Calculated properties

crystal & space group & system & theory & remark & result \\
\hline
zinc-blende GaP & - & Pt dopant on a Ga site, charge -2, spin 1/2, about Cs symmetry & HSE06 hybrid DFT & - & total spin-up minus spin-down population of the Ga atoms 0.14 electrons; total spin-up minus spin-down population of the P atoms 0.44 electrons; total spin-up minus spin-down population of the Pt atoms 0.42 electrons \\
the aqueous reaction S(O)2(OH)(OOH) + SiH2(OH)(PH2) → H2SO4 + SiH2(OH)(OPH2) & - & undissociated molecules at 1 mol/L in pure water, no explicit solvent & LC-ωPBE-D3(BJ)/SMD//B3LYP-D4 & checked against only a few measurements & ΔG$_{rxn}$ at 25 °C -415.5 kJ mol⁻¹ \\
amorphous In-Ga-Zn oxide (In:Ga:Zn = 5:1:3) & - & O atom (bonded to 2 In and 2 Zn; 2.87 Å from the defect) at an O vacancy (charge +2; the missing O was bonded to 3 In and 1 Zn; nearest metals Zn at 2.2 Å, In at 2.4 Å, In at 2.5 Å, In at 2.6 Å and In at 3.0 Å) & HSE06 on r2SCAN geometries & such values missed their lab check; a learned potential made the glass; the sign means little, as η is near 1 & ¹⁷O quadrupole coupling constant (C_Q) 2.31 MHz \\
amorphous In-Ga-O with In:Ga = 2:1 & - & H atom (neighbours Ga at 1.65 Å (which has 4 O), In at 2.18 Å (5 O); nearest O at 2.38 and 2.54 Å) at an O vacancy holding one H (charge +1; as H on metal; the missing O was bonded to 1 In and 2 Ga; nearest metals In at 1.6 Å, Ga at 1.9 Å, Ga at 3.2 Å, In at 3.2 Å and Ga at 3.3 Å) & r2SCAN meta-GGA & such values missed their lab check, which had only other elements; a learned potential made the glass; includes a lasting rearrangement of the glass & ²H quadrupolar coupling constant (C_Q) 0.053 MHz; EFG asymmetry parameter η 0.41 \\
Si$_{0.5}$Ge$_{0.5}$(100) with Si–OH and Ge–H on every dimer, alternating sides along the dimer row & - & surface Si atom (bonded to O and Ge, and to 2 F of the adsorbate; 0.4 Å below the adsorbate-free surface's top heavy atom) beside reacted F2 (split into 2 × F (on Si)), coverage 0.82 per nm² & r2SCAN+rVV10 & one random arrangement of the alloy; other products may be lower & d(Si–O) 1.60 Å; d(Si–Ge) 2.37 Å; distance from Si to the nearest F atom of the adsorbate 1.59 Å; longest Si–F(ads) bond length 1.61 Å \\
reaction Ir(MeCp)(cod)* → Ir(cod)* + (MeCp)* on Ir(111) precovered with 5.0 O per nm² & - & 1.61 nm² cell, cod: 1,5-cyclooctadiene & harmonic transition-state theory on optB88-vdW//rev-vdW-DF2 & the same calculation in rev-vdW-DF2 missed its lab check on clean surfaces' barriers; the barrier may be too high, as the path starts above the reactants' lowest state; any barrier to entering the layer is left out; the saddle is mainly another motion than the bond's breaking; may be too fast, as any rise to the separated fragments isn't counted & log10 of the reactive sticking coefficient at 300 °C, neglecting site blocking by the layer -0.2 \\
tetragonal GeO$_{2}$ & - & Ni dopant on a Ge site, net spin 0 μB at charge 0 and 1 μB at charge -1 & HSE06 hybrid DFT & such values missed their lab check & ΔE$_{rel}$ at q = 0, initial geometry q = -1 0.94 eV; Huang–Rhys factor S for relaxation in charge state 0 from the geometry of charge state -1 14; accepting-mode phonon energy ħΩ for charge state 0, along the 0/-1 configuration coordinate 61 meV; ΔE$_{rel}$ at q = -1, initial geometry q = 0 1.00 eV; Huang–Rhys factor S for relaxation in charge state -1 from the geometry of charge state 0 14; accepting-mode phonon energy ħΩ for charge state -1, along the 0/-1 configuration coordinate 62 meV \\
substitutional Co on the Ni sublattice at the Σ5 (310)/[001] STGB in fluorite NiSi$_{2}$ & - & one solute atom per 0.92 nm² & r2SCAN meta-GGA & not checked against measurements; the fracture surfaces are metastable; the cut leaves faces that lie above the crystal's plain ones & ΔW$_{sep}$ per solute atom (Rice-Wang), solute at the most stable site of either fracture surface, negative for embrittlement 0.38 eV; solute-induced change in work of separation, with the solute at its most stable site on either fracture surface 0.07 J/m²; fracture-surface segregation energy, lowest over the sites of both surfaces, relative to substitutional solute in bulk NiSi$_{2}$ (negative = attractive) 0.54 eV \\
p(2×2)-reconstructed Si(100) (initially bare, buckled dimers) after an uptake of 13.5 F atoms nm⁻² & - & one impact of a neutral 50 eV Ar atom, incident along the normal, aimed at a point 0.1 Å from the highest Si atom, on a line that passes 1.30 Å from F 0.8 Å above the top and 1.50 Å from F 0.6 Å above the top, slab at 0 K, at the moment of the greatest force on the projectile & r2SCAN+rVV10 on r2SCAN geometries & not checked against measurements; one trajectory, not a mean & P.E. w.r.t. the resting slab and a non-interacting projectile 25.38 eV \\
hydroxylated (001) face of anatase-phase TiO$_{2}$ bearing 4.7 terminal OH groups per square nanometer & - & Ti atom (in C11H18OTi; bonded to O and 5 C, and to 2 O of the surface) of the adsorbed product of the step O-H* + O-Ti(C5Me5)(OMe)2* → (O)2Ti(C5Me5)(OMe)* + MeOH (earlier: Ti(C5Me5)(OMe)3 binds at O-H and loses OMe as MeOH), coverage 0.78 per nm² & PBEsol ΔSCF on r2SCAN+rVV10 geometries & not checked against measurements; the real surface's full reconstruction is left out; the product may have lower forms; less sure for a transition metal in a compound & core-level Ti 2p3/2 binding-energy shift (relative to Ti bonded to 3 O and 5 C in gaseous Ti(C5Me5)(OMe)3) 0.72 eV \\
alpha-Al2O3 & R-3c & Hf on Al's site next to Mg on Al's site, charge +1, spin 1/2, about C1 symmetry, nucleus: Hf with 6 O at 1.97 to 2.14 Å, part of the defect, 4.34 Å from the atom with the most spin & HSE06 hybrid DFT & the isotropic part lacks core polarization & Hf-177 isotropic HFCC 0.25 MHz; ¹⁷⁷Hf anisotropic hyperfine parameter b (A∥ = a + 2b) 0.26 MHz \\
β-phase Ga$_{2}$O$_{3}$ (C2/m) doped on O sites to Se/(Se + O) = 1.11 at.% (6.3×10²⁰ Se atoms/cm³) & - & periodic array of neutral dopants, site beside 3 Ga (1 of them tetrahedral), at the undoped r2SCAN lattice, no spin-orbit coupling & TASK on r2SCAN geometries & not checked against measurements & theoretical mean energy of the lowest impurity band in the gap above the valence band edge 0.27 eV; theoretical minimum energy of the lowest impurity band in the band gap, measured from the valence band maximum 0.25 eV; theoretical E$_{IB}$,top − E$_{VBM}$ for the lowest in-gap impurity band 0.29 eV; lowest gap impurity band occupation 100 %; Se character of the lowest in-gap impurity band 24 %; share on Se's neighbours of the lowest impurity band in the gap 9 % \\
organosilicate glass (SiCOH) with one methyl group to three Si (modelled as Si30C10O55H30) & - & reaction Si-O + H2S → Si-SH + H-O of one molecule with one Si-O bond, at one 1.62 Å bond picked as typical, with the attacked Si bonded to 4 O, and the leaving O to 2 Si at an angle of 136° to the bond, in the product & r2SCAN+rVV10 & the glass is a bond-switching model & Bader charge on the attacked Si atom 3.12 e; partial charge (Bader) on the leaving O -1.47 e; Bader charge of the sulfur from the molecule -0.59 e; transferred-H Bader charge 0.66 e \\
protolytic elimination of HCl from TiCl$_{3}$F + HF to form TiCl$_{2}$F$_{2}$ in the gas phase & - & - & transition-state theory with Eckart tunneling on CCSD(T)//ωB97X-D3(BJ) & the same calculation in ωB97M-V missed its lab check on rates; its basis overbinds saddles with such heavy atoms, so the barrier is probably too low & decadic logarithm of the reaction rate constant in cm³ per molecule per second at 100 °C in the high-pressure limit -18.3; decadic logarithm of the reaction rate constant in cm³ per molecule per second at 200 °C in the high-pressure limit -17.2; decadic logarithm of the reaction rate constant in cm³ per molecule per second at 300 °C in the high-pressure limit -16.5; decadic logarithm of the reaction rate constant in cm³ per molecule per second at 400 °C in the high-pressure limit -15.9 \\
adsorbate-free GaN(10$\bar{1}$0) & - & ordered monolayer of the amine C12H27N (R-NH2 → RNH2*, R = dodecyl), 2.43 molecules per nm², 2 per cell & r2SCAN+rVV10 on rev-vdW-DF2 geometries & this kind of calculation missed its lab check; such changes were mostly too negative; protons moved, so the layer isn't quite the equation's product & Φ$_{coated}$ − Φ$_{uncoated}$ (step in E$_{vac}$ at zero band bending) -0.85 eV \\
isolated neutral Ta–Hg atom pair & - & lowest electronic state found, head-on collision, by centre-of-mass energy & scalar-relativistic MP2 & not checked against measurements & minimum approach distance at an energy of 300 eV 1.013 Å \\